NiAgIn4 (P4/mmm) was studied in GGA-PBEsol, where its elastic tensor component C33 equals 99.37 GPa, its elastic tensor component C44 equals 28.95 GPa, its polycrystalline Poisson's ratio ν (Hill average) equals 0.335, its speed of sound (longitudinal, polycrystalline) equals 3.710 km s⁻¹, its transverse acoustic velocity v_T in polycrystalline form equals 1.847 km s⁻¹ and its Debye temperature (elastic) equals 223.2 K.
Within rVV10, Nb4Si3GeS4 (I-42m) is found to have an elastic tensor component C33 of 141.5 GPa, an elastic tensor component C44 of 78.92 GPa and a polycrystalline Poisson's ratio ν (Hill average) of 0.274.